{"compound": "LaMgAuP2", "space_group": "P3m1", "method": "DFT-r2SCAN", "inverse volume compressibility [GPa]": 77.8}
{"compound": "monoclinic C16H12CuN8", "space_group": "#15", "method": "r²SCAN+rVV10", "inverse volume compressibility [GPa]": 13.8}
{"compound": "K3LiSi4", "space_group": "Pnma", "method": "DFT-r2SCAN", "inverse volume compressibility [GPa]": 19.9}
{"compound": "monoclinic VAsO2", "space_group": "#12", "method": "r²SCAN+U", "inverse volume compressibility [GPa]": 126}
{"compound": "trigonal AgNb2S4", "space_group": "#156", "method": "r²SCAN+rVV10", "inverse volume compressibility [GPa]": 62.4}
{"compound": "trigonal Na4Mg(SCN)6", "space_group": "#163", "method": "DFT-r2SCAN", "inverse volume compressibility [GPa]": 13.5}
{"compound": "orthorhombic La4PtSi3", "space_group": "#25", "method": "DFT-r2SCAN", "inverse volume compressibility [GPa]": 68.3}
{"compound": "tetragonal Ba2TiSe2S2", "space_group": "#139", "method": "r²SCAN+rVV10", "inverse volume compressibility [GPa]": 58.8}